Computed values

Compound, Symmetry, Case, Theory, Remark, Result
otherwise H-terminated GaN(0001) with one In atom substituted at the nearest equivalent top-layer site not bonded to the reaction site, -, "reaction NH3(g) + CH3* → NH2* + CH4(g) (exchange with a surface group; the molecule's H atom bonds to the surface group's C atom, and the rest of the molecule stays on the surface) at a surface Ga atom, θ(H) = 3/4, H adsorbed on a neighbouring Ga atom, in-plane cell area 1.05 nm²", r2SCAN+rVV10, not checked against measurements, activation barrier (from the adsorbed state) 1.49 eV; transition-state energy (relative to the separated reactants) -0.45 eV; reverse barrier (from the adsorbed products) 0.23 eV
rhodium aluminide, #221, "Oᵢ, H₂O and H₂ partial pressures of 1 bar each, compound formation neglected", r2SCAN+rVV10 on rescaled r2SCAN geometries, not checked against measurements, log10 of the solubility in O atoms per host atom (100 °C) -36.5; log10 of the solubility in O atoms per host atom (400 °C) -21.0; log10 of the solubility in O atoms per host atom (800 °C) -13.6
gas-phase abstraction Ru(dmpd)2 + CH3 → Ru(CH3C(CH2)CHC(CH2)CH2)(dmpd) + CH4, -, "dmpd: 2,4-dimethylpentadienyl", r2SCAN-D4//ωB97X-D3(BJ), the same calculation in ωB97M-V missed its lab check on activation energies, "activation enthalpy at 298 K (from separated reactants, doublet path) 23.4 kJ/mol"
polar orthorhombic (Pca21) HfO2 with Sc on 12.5% of the cation sites and compensating vacancies on 3.12% of the O sites, -, "(001) film at -2% biaxial strain, one quasi-random Hf28Sc4O62 cell, single domain, axis 1 the long one and 3 along the polarization as counted from fluorite", DFT (PBEsol), not checked against measurements, piezoelectric constant e33 -0.50 C/m²; piezoelectric constant e31 -0.19 C/m²; piezoelectric constant e32 -1.10 C/m²; piezoelectric constant e15 0.14 C/m²; piezoelectric constant e24 0.69 C/m²
wurtzite AlN doped with 4.17% Fe on the cation sites, -, "fully relaxed, single Al₄₆Fe₂N₄₈ SQS", DFT (PBEsol), -, static permittivity perpendicular to c (at fixed strain) 8.61; static permittivity along c (at fixed strain) 10.23
the transition state of the gas-phase silylation TiI4 + SiH4 → Ti(SiH3)I3 + HI, -, singlet path, ωB97X-D3(BJ), -, Ti-I distance (breaking bond) 2.98 Å; Ti-I Mayer bond order (breaking bond) 0.49; H-Si distance (breaking bond) 2.21 Å; H-Si Mayer bond order (breaking bond) 0.08; Ti-Si distance (forming bond) 2.60 Å; Ti-Si Mayer bond order (forming bond) 0.86
the gas-phase dissociation RuCpH(CO)2⁺ → RuCp(CO)2 + H⁺, -, -, ωB97M-V//ωB97X-D3(BJ), not checked against measurements, dissociation energy at 0 K 8.89 eV
amorphous 3:2:1 indium-gallium-zinc oxide, -, "Ga atom (neighbours O at 1.81, 1.85 and 1.89 Å; H at 1.61 Å; nearest metal Ga at 3.19 Å; 1.61 Å from the defect) at an O vacancy holding two H (charge +2; as one H on metal and a hydroxyl; the missing O was bonded to 2 In, 1 Ga and 1 Zn; nearest metals Ga at 1.9 Å, Zn at 2.4 Å, In at 2.7 Å, In at 3.0 Å and In at 3.7 Å)", DFT (r2SCAN), such values missed their lab check; a learned potential made the glass, quadrupole coupling C_Q of ⁷¹Ga 20.1 MHz; field-gradient asymmetry η 0.53
"V_O near the a-SiO₂/a-InGaZnO₄ interface, model 2", -, at a depth of 3.2 Å in amorphous InGaZnO₄ from interface 1, TASK, one site in one model; shallow levels aren't counted; a nearby site is lower; a lower state of another sort isn't counted; a lower structure may be missing, stable charge with the Fermi level at the VBM of amorphous InGaZnO4 2 e; stable charge with the Fermi level at the CBM of amorphous InGaZnO4 0.00 e
tungsten disilicide, #139, "B randomly substituted for Si, 12.2 defects per 100 lattice sites, i.e. 18% of the Si sublattice", DFT (PBEsol), -, density 10.2 g/cm³; volume change from the perfect crystal with as many sites (uncertain by 0.5 points or more) -4.9 %
Ba₂Mg₁₇, #166, geometry optimized at the r²SCAN level, r2SCAN + Boltzmann transport with a constant mean free path, "this method missed its lab check; the bands' parts of the mean Hall coefficient nearly cancel, so unequal scattering could change even its sign", ordinary weak-field Hall coefficient at 295 K (negative if electron-like) (field along a) 4.44 ×10⁻¹⁰ m³/C; ordinary weak-field Hall coefficient at 295 K (negative if electron-like) (field along c) 4.74 ×10⁻¹⁰ m³/C; ordinary weak-field Hall coefficient at 295 K (negative if electron-like) (averaged over directions) 4.54 ×10⁻¹⁰ m³/C
bare Ta(110), -, "ordered monolayer of the thiol C8H18S (R-SH → RS* + ½ H2, R = octyl), 3.72 molecules per nm², 2 per cell", optB88-vdW on rev-vdW-DF2 geometries, not checked against measurements; noisy by about 0.05 eV, work function of the uncoated surface 4.99 eV
the aqueous cleavage of the Si-O bond of Si(CH3)(OH)2-OH (a cluster model of a low-k organosilicate) by H3PO4, -, "3 further explicit waters, etchant at 1 mol/L, associative path", PBE0-D3(BJ)/SMD//B3LYP-D4, "this method missed its lab check; in ωB97M-V/SMD it lies below a neighboring minimum, so is no barrier from that side", "Gibbs energy of the second transition state relative to the separated reactants (Si-O breaks, 25 °C) 59.3 kJ/mol"
"CH₄ on the 2×1 Ge(100) surface, each dimer half OH- and half H-terminated, with the OH ends all on one side of the row", -, "adsorbed without dissociation, 0.78/nm²", rev-vdW-DF2//r2SCAN+rVV10, not checked against measurements, adsorption energy (negative if bound) -0.13 eV
the gas-phase dissociation GaCl2(NSi2H6) → GaCl2 + NSi2H6, -, -, PBE0-D3(BJ)//ωB97X-D3(BJ), not checked against measurements, bond dissociation energy at 0 K 3.76 eV
"CH₃CHC/MoSi₂(110) (tetragonal phase, Mo/Si-terminated)", -, -, optB88-vdW//rev-vdW-DF2, the same calculation in rev-vdW-DF2 missed its lab check, formation energy (against CH4(g) and H2(g)) 2.01 eV
SiF₄ adsorbed on the bare (110) facet of Mo, -, "adsorbed without dissociation, 0.89/nm²", r2SCAN+rVV10, "at best metastable, as a reacted form is lower in r2SCAN+rVV10", deformation energy of the surface 0.12 eV; deformation energy of the adsorbate 3.71 eV; interaction energy of the deformed adsorbate and surface -4.42 eV; nonlocal dispersion term of the adsorption energy -0.36 eV; zero-point energy change on adsorption -0.02 eV; highest harmonic wavenumber of the adsorbate 908 cm-1
the first intermediate in the aqueous cleavage of the Ge-O bond of Ge(OH)3-OGe(OH)3 (a cluster model of GeO2) by H2PO4⁻, -, "3 further explicit waters, etchant at 1 mol/L, associative path; at this point: adduct", B3LYP-D4/C-PCM, -, Ge-O distance (bond to the leaving group) 1.804 Å
an isolated pair of neutral V and Sb atoms, -, "lowest electronic state found, relative to the separate atoms", scalar-relativistic PBE0, not checked against measurements, interaction energy (0.25 Å apart) 11834.2 eV; interaction energy (0.3 Å apart) 7611.9 eV; interaction energy (0.35 Å apart) 5132.0 eV; interaction energy (0.4 Å apart) 3596.3 eV; interaction energy (0.45 Å apart) 2608.4 eV; interaction energy (0.5 Å apart) 1933.2 eV
"indium gallium oxide (amorphous, 1 In per 5 Ga)", -, "O atom (bonded to 3 Ga at 1.85 to 1.98 Å) (the lower in coupling of 2 such), melt-quench model no. 1, without defects", HSE06 on r2SCAN geometries, such values missed their lab check; a learned potential made the glass, quadrupole coupling C_Q of ¹⁷O 5.07 MHz
"indium zinc oxide (amorphous, 1 In per 3 Zn)", -, "Zn atom (with a share of the trapped electrons; neighbours O at 1.96, 2.00 and 2.15 Å; nearest metal Zn at 2.60 Å; 1.76 Å from the defect) at an O vacancy holding one H (charge -1; as H on metal; the missing O was bonded to 1 In and 3 Zn; nearest metals Zn at 1.5 Å, Zn at 1.8 Å, In at 2.0 Å, Zn at 2.5 Å and Zn at 3.1 Å)", DFT (r2SCAN), "not checked against measurements; a learned potential made the glass; it may ionize in a larger cell; metals trap two of the electrons, and in HSE06 such forms are almost never as stable as charge +1; without the cell's charged background, about 0.2 eV higher per unit of positive charge; with the core hole its sign may differ", initial-state Zn 1s binding-energy shift (relative to its element's mean in the defect-free film) 1.07 eV; initial-state Zn 1s binding-energy shift (relative to the same atom without the defect) 0.78 eV
niobium, #229, "Ag–vacancy pair moving on the Nb sublattice, path: the lowest for long-range travel", DFT (PBEsol), a rival form or path lies close; this method missed its lab check, lowest principal value of the saddle's elastic dipole less the ground state's orientation average (positive if it expands the crystal) -3.9 eV; middle principal value of the saddle's elastic dipole less the ground state's orientation average (positive if it expands the crystal) 3.6 eV; highest principal value of the saddle's elastic dipole less the ground state's orientation average (positive if it expands the crystal) 3.6 eV
Au(111) with 5.2 Cl per nm² on its terrace, -, "etch step *AuCl2 + *Cl → AuCl3(g) (the Au is an adatom, and takes Cl from the terrace), 1.16 nm² cell", r2SCAN+rVV10, the saddle may be that of another motion, Bader charge of the reacting Cl atom at the transition state -0.44 e
Si(001)-(2×1):H surface, -, "band of the bend of H bonded to Ge and Si (the higher in wavenumber of 2 such; one mode per cell) at the reacting site after the step H* + H* → H2(g) (with both atoms from the first of two neighbouring top atoms that aren't dimerised (SiH-H and GeH-H); each site atom also has an outer H), in-plane cell area of 2.4 nm²", r2SCAN+rVV10, the product may have lower forms, share of the named motion in the band 75 %
reduced-density amorphous InGaZnO₄ (ρ = 4.75 g cm⁻³), -, "In atom (bonded to 5 O; 3.56 Å from the defect) at an O vacancy holding two H (charge 0; as two H on metals; the missing O was bonded to 1 In, 1 Ga and 1 Zn; nearest metals Ga at 2.0 Å, Zn at 2.2 Å, In at 2.2 Å, Ga at 3.0 Å and Zn at 3.7 Å)", DFT (r2SCAN), not checked against measurements; a learned potential made the glass; with the core hole its sign may differ, initial-state In 1s binding-energy shift (relative to its element's mean in the defect-free film) 0.22 eV; initial-state In 1s binding-energy shift (relative to the same atom without the defect) 0.03 eV
[WO₂(C₃H₃O₄)₂(H₂O)]⁰(aq), -, "distorted octahedral, singlet, ligand bound by 3 carboxyl O, protonated at carboxyl O ×2; ligand, in any protonation state: malonate", B3LYP-D4/C-PCM with no outer waters, -, highest harmonic wavenumber 3786 cm-1
gaseous SiBr2I⁺, -, "singlet, cation of: dibromoiodosilyl radical", ωB97X-D3(BJ), -, zero-point energy 0.114 eV
OH⁻ formation from HOCO by gas-phase DEA with loss of neutral CO, -, parent molecule: hydroxyformyl radical, r2SCAN-D4//ωB97X-D3(BJ), not checked against measurements, thermochemical threshold energy at 0 K -0.19 eV
(001)-cut slab of θ-Al₂O₃ (C2/m) with 6 cationic layers and vacuum on both sides, -, "3 H₂O adsorbed per side per 34 Å², (2×1) surface unit cell, indices of the 11.8 × 2.9 × 5.6 Å bulk cell", PBEsol on r2SCAN+rVV10 geometries, not checked against measurements; some molecules are loosely bound and turn easily; sensitive to the arrangement of H, magnitude of the difference between its faces' vacuum levels 0.47 eV
*CH₂ICHO → *CH₂ICO + *H over Ru(0001), -, -, harmonic transition-state theory on RPBE//rev-vdW-DF2, a reactant or product has no intact minimum; further bonds break past the saddle, log10 of the forward rate constant in s⁻¹ (200 °C) 13.0; log10 of the forward rate constant in s⁻¹ (300 °C) 13.1; log10 of the forward rate constant in s⁻¹ (400 °C) 13.1; log10 of the reaction probability per collision from the gas (300 °C) -0.5
amorphous SiO₂ surface with 1.4 free OH/nm², -, "etch step (*O)3SiF + H2O(g) → (*O)2SiF(OH) + *OH (H2O breaking the Si-O back bond), reacting Si: initial d(Si-F) = 1.58 Å, d(Si-O) = 1.62, 1.64, 1.66 Å, 1.66 Å bond broken, 1.45 nm² supercell", HSE06-D3(BJ)//r2SCAN+rVV10, "r2SCAN+rVV10 missed its lab check on barriers; a higher saddle may lie on the way; one patch of a glass that a learned potential made; one site of one small amorphous model; the surface is metastable, as it has a lower form", activation barrier (from the adsorbed state) 0.72 eV; transition-state energy (relative to the separated reactants) 0.04 eV; reverse barrier 1.77 eV
isolated neutral Zn–Sn atom pair, -, lowest electronic state identified, scalar-relativistic r2SCAN, -, highest occupied orbital energy (2.2 Å apart) -4.73 eV; highest occupied orbital energy (2.4 Å apart) -4.57 eV